Simulation summary

Within optB88-vdW//r2SCAN+rVV10, the reaction Hf(NMe2)4 → C8H23HfN4* + H* (by C-H scission, on the surface's metal atoms; Hf(NMe2)4 = tetrakis(dimethylamido)hafnium) on (2×1) oxygen-covered W(110) surface (½ ML in threefold sites) (surface cell area 1.13 nm²) (remark: not checked against measurements) is found to have a reaction energy from the separated reactants to the adsorbed products of -2.46 eV. Within rev-vdW-DF2, Co(CO)2(NO)(ads) → Co(CO)(NO)(ads) + CO(ads) on mixed-terminated (Al/Co) CoAl(110) (remark: this method puts whole depositions too far uphill) is found to have a reaction energy with each species adsorbed separately of -0.41 eV. Within rev-vdW-DF2, the reaction CH3C* → CH2C* + H* on Ru/Si-terminated CsCl-type RuSi(110) (remark: not checked against measurements) is found to have a reaction energy with each species adsorbed separately of 0.04 eV. Within optB88-vdW//rev-vdW-DF2, the bond scission of adsorbed SiHOH that gives SiOH* and H* on molybdenum (110) (remark: not checked against measurements) is found to have a reaction energy with each species adsorbed separately of -0.38 eV. the bond scission of adsorbed CH2NH2 that gives CH2NH* and H* on ruthenium (10-11) was studied in rev-vdW-DF2 (remark: not checked against measurements), where its reaction energy with each species adsorbed separately equals -0.59 eV. the reaction RuCl* → Ru* + Cl* on Al-terminated RuAl(100) precovered with 5.6 CH3 per nm² (supercell area of 1.07 nm²) was studied in r2SCAN+rVV10//rev-vdW-DF2 (remark: this method puts whole depositions too far uphill), where its reaction energy with each species adsorbed separately equals -0.18 eV. the reaction Ta((CH3)3CN)(N(CH3)2)3(NH)* → Ta((CH3)3CN)(HN(CH3)2)(N(CH3)2)2N* on N-terminated ε-TaN(10-11) was studied in r2SCAN+rVV10//rev-vdW-DF2 (remark: this method puts whole depositions too far uphill), where its reaction energy with each species adsorbed separately equals 0.21 eV. Within r2SCAN+rVV10//rev-vdW-DF2, the elementary step SiHCH3* → CH3* + SiH* over the Si termination of hexagonal MoSi2(10-11) (remark: not checked against measurements) is found to have a reaction energy with each species adsorbed separately of -0.29 eV. The reaction [C2H3O2]* + AlMe2(OiPr) → Me* + [C2H3O2]AlMe(OiPr)* (AlMe2(OiPr) = isopropoxodimethylaluminium) at a full inhibitor layer of acetic acid (bound by AcOH + OH* → C2H3O2* + H2O; 5.4 per nm²), less one molecule per cell, on a-Al2O3 slab with 7.2 surface OH per nm² (surface cell area 1.11 nm²) was studied in rev-vdW-DF2//r2SCAN+rVV10 (remark: not checked against measurements; one patch of a glass that a learned potential made; the reference layer relaxed to a lower form; the slab has a lower form), where its reaction energy from the separated reactants to the adsorbed products equals -0.19 eV. The reaction O-H* + HfCp(NMe2)3 → O-Hf(C5H5)(NMe2)2* + HNMe2 (HfCp(NMe2)3 = (cyclopentadienyl)tris(dimethylamido)hafnium) at a full inhibitor layer of butylamine (bound by BuNH2 + OH* → C4H10N* + H2O; 4.2 per nm²), less one molecule per cell, on a-HfO2 slab with 6.7 surface OH per nm² (surface cell area 1.19 nm²) was studied in HSE06-D3(BJ)//r2SCAN+rVV10 (remark: not checked against measurements; a surface atom is drawn up, over an unknown barrier; one patch of a glass that a learned potential made; the separated products may be too high), where its reaction energy from the separated reactants to the separated products equals -0.06 eV. Within rev-vdW-DF2, the reaction Al(N(CH3)2)2(Cp)* → Al(N(CH3)2)2* + (Cp)* on Al-terminated Al3Ti(110) (remark: this method puts whole depositions too far uphill) is found to have a reaction energy with each species adsorbed separately of -0.22 eV. the splitting of adsorbed HfCl2 into adsorbed HfCl and one chlorine adatom on the silicon-terminated (210) face of HfSi (axis lengths b < c < a) was studied in RPBE//rev-vdW-DF2 (remark: this method puts whole depositions too far uphill), where its reaction energy with each species adsorbed separately equals 0.99 eV. the reaction CF3C(O)2CHC(CF3)O* → CHC(CF3)O* + CF3C(O)O* on Ir(211) was studied in RPBE//rev-vdW-DF2 (remark: not checked against measurements), where its reaction energy with each species adsorbed separately equals -1.98 eV. The reaction CH3* + H* → CH4(g) (recombinative desorption) at two neighbouring rebonded atoms at a step's foot (Si-CH3 and Ge-H) on otherwise Cl-terminated Si(001)-(2×1) with rebonded SB steps (4.73 nm² supercell) was studied in r2SCAN+rVV10 (remark: not checked against measurements), where its ΔE to the non-interacting products (reaction energy) equals 1.87 eV, its surface reaction energy excluding product desorption equals 1.75 eV and its energy required to desorb the gaseous product equals 0.12 eV. the dissociation step *CH3N(C)CH → *CH3NC + *CH on the (0001) facet of Co was studied in RPBE//rev-vdW-DF2 (remark: not checked against measurements), where its reaction energy with each species adsorbed separately equals -0.81 eV. Within RPBE//rev-vdW-DF2, the reaction MoO(HCl)NCl3* → MoONCl3* + HCl* on Mo/N-terminated β-Mo2N(001) (remark: this method puts whole depositions too far uphill) is found to have a reaction energy with each species adsorbed separately of -0.06 eV.